Computed values

With r²SCAN, we obtain for Mn diffusing along the Σ11 (113)[1-10] STGB of fcc Cu (remark: this method missed its lab check) an activation energy for migration of the Mn–vacancy pair on Cu sites along [1-10] of 0.60 eV and an activation energy for migration of the Mn–vacancy pair on Cu sites along [33-2] of 1.01 eV.